Computed values

compound	space group	case	functional	remark	result
HfZrS4	-	neutral S vacancy (next to 2 Hf and 1 Zr) in a sheet, 36-atom cell, from the pure elements	MACE-MPA-0 (machine-learned potential)	-	defect formation energy 2.31 eV
C2 Ge3 Si3 Sn2	No. 1	Ga(Sn) center (site 1 of 2), 1 of 6 replaced	SevenNet-l3i5 (machine-learned potential)	doubtful: it relaxed to a cell whose proportions differ from the given one's by over 8%	energy of substitution -0.74 eV
SnGe3Si2N8	Pm	neutral N vacancy (site 2 of 8), 28-atom cell, from the pure elements	r2SCAN meta-GGA	doubtful: it includes the strain energy of another functional's geometry	defect formation energy 2.06 eV
Cd1 Ge1 I4	No. 6	two-dimensional structure, number of layers: 3	DFT-LDA	-	cleavage energy Ecl 0.20 J/m²
Br2 La1 Zr1	No. 160	two-dimensional structure, number of layers: 2	PBE+D3(BJ)	-	density of states N(E) averaged over approximately EF ± 0.2 eV 1.133 states/eV per atom
CaCo2As2	-	(101) film, about 7 Å thick (on the ordered crystal's own axes), with P for the outermost As	DFT (PBEsol)	-	average nearest-neighbor distance 2.318 angstrom; vertical distance between the top and bottom atoms 6.122 angstrom; first-neighbor distance from a substitutional site to the film's host atoms 2.112 angstrom
Ni1 Ru1 Si4	No. 123	(101) surface, t_film = 9.6 Å	PW91	doubtful: it includes the strain energy of another functional's geometry	surface formation energy 1.22 J/m²
As1 Ga1 In2 Sb2	No. 8	(010) surface, t_film = 4.5 Å	DFT (PBEsol)	-	IP 4.85 eV